r2SCAN run on W2ZrN4 in Pbcn, temperature: 300 finished: lattice thermal conductivity in its best direction at 300 K by the Boltzmann equation in r2SCAN = 35.39 W/(m K), mean lattice thermal conductivity with one isotope of each element at 300 K by the Boltzmann equation in r2SCAN = 27.76 W/(m K), share of the heat-carrying phonons' scattering that is by four-phonon collisions at 300 K by the Boltzmann equation in r2SCAN = 5.3 %, free path beyond which half of the heat is carried at 300 K by the Boltzmann equation in r2SCAN = 67.5 nm, lattice thermal conductivity along a at 300 K by the Boltzmann equation in r2SCAN = 9.67 W/(m K), lattice thermal conductivity along b at 300 K by the Boltzmann equation in r2SCAN = 29.64 W/(m K)
a learned potential, quasi-harmonic to first order, on a structure that the potential relaxed and DFT didn't run on MoBO3 in R-3c finished: mean linear thermal expansion at 300 K by a learned potential = 3.1 10⁻⁶/K, mean linear thermal expansion from 300 to 1000 K by a learned potential = 4.4 10⁻⁶/K, mean Grüneisen parameter at 300 K by a learned potential = 0.69, thermal pressure coefficient at 300 K by a learned potential = 1.76 MPa/K, thermal expansion along a at 300 K by a learned potential = -0.1 10⁻⁶/K, thermal expansion along b at 300 K by a learned potential = -0.1 10⁻⁶/K
HSE06 run on CrCs2Te2 in Ibam finished: theoretical band gap = 0.64 eV
r2SCAN run on delafossite copper(I) aluminate in R-3m finished: mean energy of the longitudinal polar phonons = 84 meV, electronic permittivity behind the polarons = 5.25, static permittivity behind the polarons = 9.1